(101) surface of α-cristobalite SiO2 with 4.9 NH2 groups per nm², band of the N-H stretch of NH2 bonded to Hf and Si (the lower in wavenumber of 2 such; one mode per cell) at the reacting site after the step N-H* + HfCl4 → N-HfCl3* + HCl, supercell cross-section 1.6 nm² by PBEsol (remark: not checked against measurements; one of several forms of this termination; the product may have lower forms) => absolute IR intensity A per cell (E-field perpendicular to the surface) 0.2 km/mol
stack of α-In2Se3-type In2S3 (fourfold side up), α-In2Se3-type In2S3 (fourfold side down) and α-In2Se3-type In2S3 (fourfold side down) (bottom to top) in AcBbA BcCaB CaAbC stacking, stacking sequence read from the bottom up, capital letters denote anions by r2SCAN+rVV10 (remark: not checked against measurements; rough, as the gap is nearly or fully closed) => van der Waals gap between the facing atomic planes of layers 1 and 2 from the bottom 3.023 Å, van der Waals gap between the facing atomic planes of layers 2 and 3 from the bottom 2.982 Å
InGaZnO4 (IGZO) (P2/m, no. 10), indium vacancy defect neighboring a hafnium dopant on an indium site, cation-ordered supercell, global-minimum configuration found per charge state by HSEsol (remark: not checked against measurements) => relaxation volume at charge -1, Fermi level at the top of the valence band 0.5 Å3, ΔV_rel (q = -1, EF = EC) -3.1 Å3
vanadium iridium boride (V2IrB2) (Pnnm, no. 58), r2SCAN-relaxed structure, c < a < b by PBEsol => ballistic-limit conductance per cross-sectional area, current crossing the (111) plane 0.646 ×10¹⁵ S/m²
gas-phase dissociative electron attachment e⁻ + SiH(OEt) → Si(OEt)⁻ + H by ωB97M-V//ωB97X-D3(BJ) (remark: not checked against measurements) => minimum energy thermochemically required for the reaction at 0 K 2.87 eV
an adatom of O on free-standing monolayer GeS (puckered) by HSE06 (remark: the same atoms are lower as another defect; an unsure charge correction; such values missed their lab check) => trap level Et − Ev (0/2-) 2.15 eV, trap depth Ec − Et (0/2-) 0.31 eV, ε(0/-2) vs. vacuum -3.44 eV
the gas-phase reaction ZnH(OiPr) → Zn(OiPr) + H by a collision-limit estimate on ωB97M-V//PBE0-D3(BJ) (remark: not checked against measurements) => maximum possible log10 k∞ at 200 °C, k∞ in s⁻¹ -21.3, maximum possible log10 k∞ at 300 °C, k∞ in s⁻¹ -14.7, maximum possible log10 k∞ at 400 °C, k∞ in s⁻¹ -10.0
cubic rocksalt (B1) AlN with lithium and vanadium substituting 16.7% and 16.7% of the cations, respectively, zero external stress, random alloy modelled by one Al32Li8V8N48 SQS by r2SCAN+rVV10 => cell volume divided by the number of cation sites 16.79 Å3
bare Ru(0001), reaction Hf(OtBu)4 → Hf(OtBu)3* + OtBu* (Hf(OtBu)4 = tetrakis(tert-butoxo)hafnium) at a full inhibitor layer of trimethoxy(propyl)silane (bound by Si(nPr)(OMe)3 → SiC6H15O3* + ½ H2; 1.9 per nm²), less one molecule per cell,, 1.57 nm² cell, gas at 10 Pa by transition-state theory on r2SCAN+rVV10 (remark: not checked against measurements; with estimated vibrations) => log10 A (s⁻¹), reaction from the adsorbed state, 250 °C 11.8, log k (base 10, k in s⁻¹) for the surface reaction from the adsorbed state at 250 °C -6.1
In-Ga-O in the amorphous phase (In:Ga at. ratio 3:1), O atom (bonded to 2 In and 1 Ga; 3.97 Å from the defect) at interstitial H (charge -1; as a hydroxyl; nearest metals In at 2.7 Å, In at 2.7 Å, In at 2.7 Å, In at 2.8 Å and In at 2.9 Å) by HSE06 on r2SCAN geometries (remark: such values missed their lab check; a learned potential made the glass; it may ionize in a larger cell; metals trap two of the electrons, and in HSE06 such forms are almost never as stable as charge +1) => ¹⁷O QCC (C_Q) 6.05 MHz
HfO2 in the tetragonal P42/nmc structure with Sr replacing 3.12% of the cations, charge-balanced by vacancies on 1.56% of the O sites, +3% biaxial strain relative to the polar phase's (111) plane, lowest-energy orientation for this phase, one Hf31SrO63 SQS cell by r2SCAN (remark: not checked against measurements; the tetragonal cell is distorted, and is tetragonal only on average) => average ion-clamped dielectric constant ε∞ 4.63
Si(100)-(2×1) passivated with one H per dimer atom (two per dimer), etch step (*Si)2(*SiH)SiF + H2O(g) → (*Si)(*SiH)SiF(OH) + *SiH (H2O breaking the Si-Si back bond), 1.18 nm^2 surface supercell by transition-state theory on ωB97M-V//r2SCAN+rVV10 with a CCSD(T) cluster correction (remark: r2SCAN+rVV10 missed its lab check on barriers) => log10 of the pseudo-first-order rate constant in s⁻¹ per free site, from the gas at 1 Torr and 25 °C -18.9, log10 of the pseudo-first-order rate constant in s⁻¹ per free site, from the gas at 1 Torr and 250 °C -9.9, log10 of the pseudo-first-order rate constant in s⁻¹ per free site, from the gas at 1 Torr and 600 °C -4.9, log10 of the rate constant (s⁻¹) from the adsorbed state at 25 °C -14.5, log10 of the rate constant (s⁻¹) from the adsorbed state at 250 °C -3.4, log10 of the rate constant (s⁻¹) from the adsorbed state at 600 °C 2.5
gaseous WF5, name: tungsten pentafluoride by ωB97M-V without VV10//ωB97X-D3(BJ) (remark: not checked against measurements) => mean static electronic polarisability 6.20 Å3
dissociation of Al(O)H⁻ into AlO and H⁻ in the gas phase by ωB97M-V//ωB97X-D3(BJ) (remark: not checked against measurements) => energy of dissociation at 0 K 3.26 eV
one H atom on free-standing pristine graphene by RPBE-D3(0) on r2SCAN+rVV10 geometries (remark: r2SCAN+rVV10 missed the one such barrier measured; partly strain, at r2SCAN+rVV10's lattice constant) => energy at the translocation transition state referenced to the gas-phase atom 3.38 eV, energy relative to ½ H2 (at the transition state for passing through) 5.67 eV
elementary step CCH2CHC* + O* → CCHCHC* + OH* on Rh(211) by harmonic transition-state theory on rev-vdW-DF2 (remark: this method missed its lab check on barriers) => log10 of the forward reaction rate per site in s⁻¹ at unit coverages and 200 °C 4.7, log10 of the forward reaction rate per site in s⁻¹ at unit coverages and 300 °C 6.2, log10 of the forward reaction rate per site in s⁻¹ at unit coverages and 400 °C 7.2, log10(k_rev/s⁻¹) at 300 °C, per site at unit coverages 2.0
gaseous VO2Cl, name: chlorodioxovanadium by ωB97X-D3(BJ) => vanadium–oxygen distance (centre to ligand) 1.563 Å, interatomic distance d(V-Cl) 2.181 Å, angle between the V–Cl and V–O bonds 121 degrees, O–V–O angle 110 degrees
antimony at the Σ5 (210)[001] symmetric tilt grain boundary in fcc copper, solute at the Cu site with the most free volume, 1 atom per 0.86 nm² by r2SCAN (remark: this method missed its lab check) => solute segregation energy, referenced to a substitutional site in bulk Cu (negative values favour segregation) -0.93 eV
perovskite SrTiO3 with 1 substitutional Y_Ti and 1 interstitial H in 8 formula units, most favorable arrangement found, cell and ions relaxed, space group P1, pseudo-cubic axes with a ≤ b ≤ c, monodomain fixed-strain response at 0 K by PBEsol (remark: the same calculation in r2SCAN+rVV10 missed its lab check; the field probably drives it into or near another form; the cell is polar, so this may be a frozen ferroelectric's response; omits the quantum motion that keeps real SrTiO3 non-polar) => b-axis large-signal dielectric constant κ for a ±1 MV/cm field swing 150, induced polarization along b at 1 MV/cm (stiffer sense) 5.35 μC/cm², stored energy density ∫E dP from 0 to 1 MV/cm along b, on the stiffer side of the P–E curve 2.47 J/cm³, P_ind along b at 1 MV/cm (softer field polarity) 21.02 μC/cm², Wst (1 MV/cm, E ∥ b, softer sense) 10.44 J/cm³
a-HfO2/a-Al2O3 stack, Al atom (bonded to 3 O at 1.78 to 1.83 Å and 1 Hf at 3.04 Å; 1.6 Å from the defect's centre; 0.2 Å into the amorphous HfO2 from the interface) at an O vacancy (charge 0; 1.7 Å into the amorphous HfO2 from the interface) in a stack by HSE06 ΔSCF (remark: atoms' shifts narrowly missed their lab check; one small model of the interface; the frozen core made Al's shifts 12% off in test molecules) => Al 2p chemical shift relative to the same atom in the absence of the defect -1.32 eV
amorphous HfO2 with 6.7×10¹⁴ OH/cm², reaction O-H* + HfCl4 → O-HfCl3* + HCl at a full inhibitor layer of butylphosphonic acid (bound by BuPO3H2 + OH* → PC4H10O3* + H2O; 3.3 per nm²), 10 Pa gas pressure, 1.19 nm² cell by transition-state theory on rev-vdW-DF2//r2SCAN+rVV10 (remark: not checked against measurements; one patch of a glass that a learned potential made; the top may be a constrained point on the way into the layer; with estimated vibrations) => log10(net TOF / s⁻¹) at 150 °C, without competing reactions -0.1, log10(net TOF / s⁻¹) at 250 °C, without competing reactions -0.3, log10(net TOF / s⁻¹) at 350 °C, without competing reactions -0.5
cubic rocksalt (B1) AlN with calcium and silicon substituting 4.17% and 4.17% of the cations, respectively, zero external stress, random alloy modelled by one Al44Ca2Si2N48 SQS by r2SCAN (remark: not checked against measurements) => unit-cell parameter a 4.073 Å
In-doped wurtzite Al0.75Sc0.25N with In on 8.33% of cation sites, zero external stress, random alloy modelled by one Al32Sc12In4N48 SQS by r2SCAN+rVV10 => Q_Bader(Al), mean 2.49 e, Q_Bader(In), mean 1.54 e, Q_Bader(Sc), mean 1.89 e, Q_Bader(N), mean -2.26 e
(111)-stacked superlattice of MgO and BeO, both in the sodium chloride structure, repeat unit of 3 + 1 cation layers, cell fully relaxed in C2/m, pseudocubic a, b, c from shortest to longest by PBEsol (remark: not checked against measurements; the rock-salt cell is probably only metastable) => cell parameter a 3.935 Å, cell parameter along the b axis 4.306 Å, c lattice parameter 4.306 Å, cell volume per formula unit 18.22 Å3, maximum lattice angle deviation from 90° 1.7 degrees
OsSi (osmium monosilicide) (Pm-3m, no. 221), chlorine in an interstitial position by r2SCAN => Ω_rel (supercell size: 216 sites) 27.4 Å3, shortest defect–Si distance 2.11 Å, QTAIM charge of the Cl defect atom -1.12 e
4H-SiC:N (P63mc, [N] = 1.3×10²¹ cm⁻³, 2.78% of C sites), periodic array of neutral dopants, site beside 4 Si (hexagonal), at the undoped r2SCAN lattice, site symmetry 3m by r2SCAN (remark: not checked against measurements; another form is close in energy, and other methods may prefer it) => average first-shell distance around nitrogen 1.914 Å, minimum nearest-neighbour distance of N 1.913 Å, longest N nearest-neighbor bond length 1.917 Å, deviation of the nitrogen position from the ideal site 0.00 Å, mean NN distance dNN of the replaced atom (undoped host) 1.886 Å, average linear lattice expansion if the cell were free to relax -0.094 %
Pt(111)/w-AlN(0001)/Pt(111) capacitor in short circuit, 8 cation layers thick, fcc Pt strained to match the film, abrupt interfaces, single domain by r2SCAN+rVV10 (remark: this method missed its lab check; an electrode reconstructed; includes any change in the interface's bonding) => change in electron Schottky barrier height on polarization reversal (P away from minus toward the electrode) 0.01 eV, electron barrier change ΔΦn upon switching, scaled to the thick-film limit (polarization away from the electrode minus toward it) 0.01 eV, effective screening length 0.000 Å
wurtzite CoO(0001) with 5.7 bridging OH per nm² (a model of cobalt's native oxide), reaction O-H* + Ru(tmm)(CO)3 → O-Ru(CO)3(tmm·H)* (Ru(tmm)(CO)3 = tricarbonyl(trimethylenemethane)ruthenium) at a full inhibitor layer of acetic acid (bound by AcOH + OH* → C2H3O2* + H2O; 5.7 per nm²), less one molecule per cell,, 1.40 nm² cell by r2SCAN+rVV10 (remark: an unconfirmed saddle) => Bader partial charge on the reacting O atom in the transition-state structure -1.19 e, Bader partial charge on the reacting H atom in the transition-state structure 0.56 e, Bader partial charge on the reacting Ru atom in the transition-state structure 0.99 e, Bader partial charge on the reacting C atom in the transition-state structure -0.11 e
CuAl2 (copper dialuminide) (I4/mcm, no. 140), rhodium dopant on a copper site by PBEsol (remark: not checked against measurements) => formation energy relative to the most stable Rh site in the extreme Cu-rich limit, where a native defect has zero formation energy 0.00 eV, formation energy relative to the most stable Rh site in the extreme Al-rich limit, where a native defect has zero formation energy 0.00 eV, formation energy relative to the most stable Rh site, at the midpoint of the chemical potential range 0.00 eV
a-InGaZnO (In:Ga:Zn = 4:1:1), O atom (bonded to 3 In and 1 Zn; to 2 In and 1 Zn without the defect; 3.86 Å from the defect) at an O vacancy holding one H (charge +1; as H on metal; the missing O was bonded to 3 In and 1 Zn; nearest metals Zn at 1.9 Å, In at 2.1 Å, In at 2.2 Å, In at 2.4 Å and In at 3.6 Å) by r2SCAN (remark: such values missed their lab check; a learned potential made the glass) => ¹⁷O QCC (C_Q) -1.76 MHz, asymmetry parameter η of the electric field gradient tensor 0.47
16-formula-unit anatase TiO2 cell containing 2 Sc_Ti and 1 oxygen vacancy (V_O), lowest arrangement found, stress-free, space group Pm, the ideal anatase cell's axes a ≤ b, single domain at 0 K and fixed strain by LDA (remark: the same calculation in r2SCAN+rVV10 missed its lab check) => b-axis large-signal dielectric constant κ for a ±1 MV/cm field swing 46.5, induced polarization along b at 1 MV/cm (stiffer sense) 4.01 μC/cm², stored energy density ∫E dP from 0 to 1 MV/cm along b, on the stiffer side of the P–E curve 1.99 J/cm³, P_ind along b at 1 MV/cm (softer field polarity) 4.05 μC/cm², Wst (1 MV/cm, E ∥ b, softer sense) 2.00 J/cm³
the gas-phase reaction AlH2(SMe) → AlH2 + SMe by ωB97M-V//PBE0-D3(BJ) (remark: not checked against measurements) => BDE at 298 K 385.5 kJ/mol, Gibbs free energy of reaction at 298 K and 1 bar 341 kJ/mol, Gibbs free energy of reaction at 500 K and 1 bar 310 kJ/mol, Gibbs free energy of reaction at 700 K and 1 bar 279 kJ/mol